Within r2SCAN+rVV10 shifted to the HSE06 gap, C10H4F4O2 (P-1) is found to have a refractive index at 589 nm (at 26° from b) of 1.58, a refractive index at 589 nm (at 33° from c) of 1.68 and a refractive index at 589 nm (at 25° from a) of 1.79.
Within r2SCAN+rVV10, KC<sub>6</sub>O<sub>3</sub>NH<sub>2</sub>Cl<sub>2</sub> (No. 2) is found to have a volume of 13.6 Å³/atom.
Within r2SCAN meta-GGA, ScHf<sub>2</sub>Zn<sub>6</sub> (No. 191) is found to have a width of hyperbolic range of 0.00 eV and a mean interband ε2 from 800 to 2500 nm of 24.
Within r2SCAN meta-GGA, HfTiC (No. 156) is found to have a resistivity times mean free path along worst axis of 27.2 ×10⁻¹⁶ Ω m².
Within r2SCAN+rVV10, CoAuTe4 (P2/m) is found to have a states at the Fermi level per eV per atom of its element (Co 3d) of 0.38, a states at the Fermi level per eV per atom of its element (Au 5d) of 0.089, a states at the Fermi level per eV per atom of its element (Te 5s) of 0.013 and a states at the Fermi level per eV per atom of its element (Te 5p) of 0.23.
SrCoRhO<sub>6</sub> (No. 1) was studied in r2SCAN+U, where its theoretical band gap equals 0.61 eV.
Mn<sub>3</sub>Fe<sub>2</sub>Sb(PO<sub>4</sub>)<sub>6</sub> (No. 1) was studied in r2SCAN+U, where its electron effective mass equals 1.50 m_e.
ZrVSi2O7 (C2) was studied in r2SCAN+U, where its nearest neighbours (Si–O) equals 1.60 Å, its nearest neighbours (Zr–O) equals 2.09 Å and its nearest neighbours (V–O) equals 2.13 Å.
BaCuVTe<sub>3</sub> (No. 63) was studied in r2SCAN+rVV10, where its nearest neighbours (Cu–Te) equals 2.57 Å, its nearest neighbours (V–Te) equals 2.84 Å and its nearest neighbours (Ba–Te) equals 3.48 Å.
Within r2SCAN meta-GGA, Zr4AuAlN2 (P-6m2) is found to have a states at Fermi level with spin-orbit coupling of 0.42 per eV per atom.
Within r2SCAN shifted to the HSE06 gap, Cs<sub>2</sub>Ca(TeO<sub>3</sub>)<sub>2</sub> (No. 166) is found to have a refractive index at 589 nm (across c) of 1.90 and a refractive index at 589 nm (along c) of 1.76.
CuMnIO<sub>6</sub> (No. 102) was studied in r2SCAN meta-GGA, where its energy above hull equals 95 meV/atom, its cohesive energy equals 3.69 eV/atom, its density equals 5.86 g/cm³ and its formation energy with spin-orbit coupling equals -0.851 eV/atom.